Simulation summary

LDA predicts that tetragonal InN2Y in P4/mmm has a lowest optical phonon at the zone centre (negative if imaginary) of 113.3 cm⁻¹.
GGA-PBEsol predicts that zinc-blende NbN in F-43m (remark: doubtful: it includes the strain energy of another functional's geometry) has an energy relative to the WC type structure of 494.7 meV/atom.
rev-vdW-DF2 gives an ultrathin sheet of AsBrW (in-plane strain: +1%, biaxial) (remark: doubtful) a density of states within about 0.2 eV of the Fermi level of 0.302 states/eV per atom.
GGA-PBE gives Sn3Si in P63mc a lowest optical phonon at the zone centre (negative if imaginary) of 28.97 cm⁻¹.
PBE0 predicts that hexagonal ordered Ge0.75Si0.25 in P-6m2 (-1% strain applied along the [0001] axis) has a calculated band gap of 1.32 eV.
LAK gives tetragonal KLaO6Zr2 in I-42m (-3.6% biaxial (001) strain at constant perpendicular cell length) an electron effective mass of 1.08 electron masses.
MACE-MPA-0 (machine-learned potential) predicts that rhombohedral ordered In0.8Al0.2Sb in R3m has a lowest optical phonon at the zone centre (negative if imaginary) of 25.31 cm⁻¹.
LDA predicts that monoclinic ordered Sn0.25Ge0.75O2 in C2/m (+1% strain applied along the [001] axis) has a longest distance from Sn to its first shell of neighbours of 2.029 Å and a mean transverse strain of -0.370 %.